DFT results

OH-terminated α-cristobalite SiO2(101) bearing 4.9 single Si–OH groups per square nanometer, C atom (in C6H16HfN2O; bonded to 3 H and C; one of 2 alike) of the adsorbed product of the step O-Hf(NEtMe)3* + O → O-HfO(NEtMe)2* + NEtMe (earlier: Hf(NEtMe)4 binds at O-H and loses NEtMe as HNEtMe), adsorbate coverage of 0.61 per nm² | PBEsol ΔSCF on r2SCAN+rVV10 geometries (remark: not checked against measurements; the product may have lower forms) | BE(C 1s) − BE(C 1s of C bonded to 3 H and one C in Hf(NEtMe)4 gas): 0.15 eV
2H-MoTe2 (P63/mmc) substitutionally doped with tin to 5.4×10²⁰ cm⁻³ (4.17% of the molybdenum sites), ordered uncharged dopants in a bulk layered crystal, r2SCAN+rVV10-optimized lattice of the undoped material, spin-orbit effects ignored | LAK on r2SCAN+rVV10 geometries (remark: not checked against measurements; the valence band edge is ill-defined) | calculated mean energy of the majority-spin in-gap impurity band above the valence band maximum: 0.73 eV | calculated energy of the in-gap impurity band bottom in the majority-spin channel with respect to the valence band edge: 0.55 eV | calculated majority-spin in-gap impurity band maximum above the valence band edge: 0.82 eV | occupation of the spin-up (majority) impurity band in the bandgap: 0.0 % | Sn character of the majority-spin in-gap impurity band: 0.0 % | weight of the majority-spin in-gap impurity band on the neighbors of Sn: 2 %
RuCp2 adsorbed on hydroxylated tetragonal SrTiO3(001), SrO-ended, with 3.3 OH that bridge two Sr and 3.3 lattice OH per nm², coverage 0.83 × 10¹⁴ cm⁻², molecular state | r2SCAN+rVV10 (remark: the real surface's reconstruction is left out; the surface is metastable, as it has a lower form) | surface distortion energy: 0.05 eV | adsorbate deformation energy: 0.04 eV | interaction energy (E_int) of the distorted fragments, adsorbate and surface: -0.91 eV | E_c^nl contribution to E_ads: -0.49 eV
a-In-Ga-Zn-O (In:Ga:Zn = 2:3:1) containing an F_i defect, site where it relaxes to a fluoride ion in the -1 charge state, F coordinated to Ga (1.96 Å) and Zn (2.04 Å), Fermi level at the CBM, relative to ½F2 | HSE06 hybrid DFT (remark: a learned potential made the glass; not checked against measurements; one site in one model; includes a lasting rearrangement of the glass) | E^f (q = -1): -2.68 eV
the gas-phase dissociation NiMe2(cod)⁺ (rearranged) → NiMe2 + cod⁺, cod: 1,5-cyclooctadiene | ωB97M-V//ωB97X-D3(BJ) (remark: not checked against measurements; a ground state's spin is unsure) | dissociation energy at 0 K: 4.96 eV
H-terminated Si(110) (apart from the reaction site), band of the scissor of SiH2 bonded to Cl and Ge (one mode per cell) at the reacting site after the step SiH2Cl2(g) → SiH2Cl* + Cl* (at two bonded surface atoms (bare Si and bare Ge)), 1.3 nm² surface cell | r2SCAN+rVV10 (remark: the product may have lower forms) | ω_harm: 929 cm^-1 | harmonic band position after H → D exchange: 670 cm^-1
zinc blende silicon carbide, substitutional Rh impurity at the Si site (RhSi), 3C polytype, charge 0, spin 1/2, about C3v symmetry, nucleus: Rh with 4 C at 1.99 to 2.03 Å, part of the defect and with the most spin | DD-PBE0 on HSE06 geometries (remark: transition-metal guests' couplings missed their lab check; the orbital term is left out, and may be large) | isotropic hyperfine constant a_iso of rhodium-103: 13.7 MHz | anisotropic ¹⁰³Rh hyperfine constant b (A∥ = a + 2b): -18.9 MHz
monoclinic hafnia in #14, C–La complex (CO–LaHf), C1-symmetric defect at the 4-fold O site, q = -1 | HSE06 at r2SCAN's lattice | carbon–oxygen bond distance in the defect center: 1.551 Å
gaseous Cr(CO)4(OH2), name: aquatetracarbonylchromium | ωB97M-V//ωB97X-D3(BJ) (remark: not checked against measurements) | adiabatic electron affinity E_ea: 0.99 eV | E(neutral) − E(anion) at the anion's equilibrium geometry: 1.60 eV
bare GaN(10-10), N atom (bonded to 2 C and Ti; one of 2 alike) of intact adsorbed Ti(NMe2)4, coverage 1.01 per nm² | r2SCAN ΔSCF on r2SCAN+rVV10 geometries (remark: not checked against measurements; partly dissociated, with a bond stretched by over 18%) | N 1s binding energy minus that of N bonded to 2 C and Ti in gas-phase Ti(NMe2)4: 0.38 eV | initial-state part of the N 1s shift (relative to N bonded to 2 C and Ti in gaseous Ti(NMe2)4): 1.66 eV | final-state (screening) part of the N 1s shift (relative to N bonded to 2 C and Ti in gaseous Ti(NMe2)4): -1.28 eV
amorphous InGaZnO4 with 6.9 OH per nm², C atom (bonded to 3 C) of intact adsorbed Pt(MeCp)Me3, coverage 0.86 per nm² | r2SCAN+rVV10 (remark: one small patch, and a learned potential made the glass; the surface is metastable, as it has a lower form; partly dissociated, with a bond stretched by over 18%; a bond of the surface opens) | length of the shortest carbon–carbon bond: 1.38 Å | maximum C–C bond length: 1.49 Å | height z (z = 0 at the top heavy atom of the adsorbate-free surface): 2.1 Å
HCHO on C2H5/Ru(0001) at a precoverage of 5.9 C2H5/nm², supercell area of 1.02 nm² | rev-vdW-DF2 | d(C_ads–Ru_surf), shortest: 2.12 Å | d(O_ads–Ru_surf), shortest: 2.15 Å | C-H bond length of the adsorbed species: 1.10 Å | C-O bond length of the adsorbed species: 1.42 Å
amorphous phase of In-Ga-Zn-O with 2:1:3 cation stoichiometry, Zn atom (bonded to 4 O; 3.57 Å from the defect) at an O vacancy (charge 0; the missing O was bonded to 2 In and 2 Zn; nearest metals Zn at 1.4 Å, In at 1.8 Å, Zn at 1.9 Å, In at 2.5 Å and In at 3.5 Å) | HSE06 on r2SCAN geometries (remark: such values missed their lab check; a learned potential made the glass) | nuclear quadrupole coupling constant C_Q of ⁶⁷Zn: -19.4 MHz
bare (110)-oriented RuO2 surface, ordered monolayer of the sulfonic acid C6H6O3S (R-SO3H → RSO3* + H*, R = phenyl, H* on a surface anion), Γ = 2.55 molecules nm⁻², 1/cell | rev-vdW-DF2 (remark: not checked against measurements; r2SCAN+rVV10's magnetism here may be an artefact; without spin, though the layer may be magnetic) | monolayer formation energy per molecule from the uncoated substrate and the vapor (negative values favorable): -3.34 eV | reaction energy per unit area relative to the uncoated surface and gas-phase molecules (negative = favorable): -8.5 eV/nm²
elementary step W(C2H4)Cl5* + * → WCl5* + C2H4* on W(110) | r2SCAN+rVV10//rev-vdW-DF2 (remark: the same calculation in rev-vdW-DF2 missed its lab check; the path may rise further; only an estimate, as no saddle converged) | activation energy (E_a) relative to the adsorbed reactant state: 0.01 eV
bare β-Si3N4(0001), reaction ZrCp(NMe2)3 → Zr(C5H5)(NMe2)2* + NMe2* (dissociative adsorption), cell area 1.50 nm² | r2SCAN+rVV10 | Hirshfeld atomic charge q of the Zr reaction center at the transition state: 0.99 e | product-state change in the outward cell dipole, referenced to the surface before the step: 1.60 e Å